First-principles data

Task: estimate the PBEsol+SOC result for Cu2Sb-type MnAlGe [P4/nmm] (+2% axial strain along [001] at fixed cross-section).
Answer: net spin moment 0.72 μB/atom
In the lab, unstrained MnAlGe (Cu2Sb type, P4/nmm) shows a saturation moment per atom of 0.567 μB (spontaneous moment).

Task: estimate the r²SCAN result for Ni2Co3Pd [P-6m2] (-1.5% (11-20) biaxial strain, out-of-plane dimension fixed).
Answer: net spin moment 1.24 μB/atom

Q: What does optB88-vdW give for HgMnSSe [Cm] (remark: not the ground state)?
A: The net spin moment is 1.25 μB/atom.

Q: What does r2SCAN+rVV10 give for TaPd2Ni [P4/mmm]?
A: The net spin moment is 0.19 μB/atom.

Task: estimate the LDA result for IrNi5 [Cmmm].
Answer: net spin moment 0.38 μB/atom

Task: estimate the HSE result for Co3Ge [I4/mmm].
Answer: net spin moment 1.21 μB/atom

Task: estimate the GGA-PBEsol result for TiCo2Pt [Cmmm].
Answer: net spin moment 0.37 μB/atom

Task: estimate the HSEsol result for PtNi5 [Cmmm].
Answer: net spin moment 0.85 μB/atom

Task: estimate the r²SCAN result for Ni2SiO4 [Fd-3m] (+0.8% biaxial strain in the (110) plane).
Answer: net spin moment 0.57 μB/atom

Q: What does HISS give for Ba2LaRuO6 [R-3] (remark: not the ground state)?
A: The net spin moment is 0.30 μB/atom.

Q: What does HSE give for RuCo2Ga [Fm-3m] (on the lattice of FeCo2Ga)?
A: The net spin moment is 1.26 μB/atom.

Q: What does GGA-PBEsol give for Sc4ZrTi3In4 [C2/m]?
A: The net spin moment is 0.44 μB/atom.

Q: What does GGA-PBEsol give for MnHgCl2 [C2/m] ((010) plane strained biaxially by +2.4%)?
A: The net spin moment is 0.00 μB/atom.

Q: What does PBEsol+SOC give for FeCuN [P4/nmm]?
A: The net spin moment is 0.66 μB/atom.

Task: estimate the r²SCAN result for NiRu [Pm-3m] (lattice parameters set to NiMn values).
Answer: net spin moment 0.00 μB/atom

Task: estimate the HSE result for Mn7S3Te4 [Imm2] (lattice parameters set to Zn7S3Te4 values).
Answer: net spin moment 2.50 μB/atom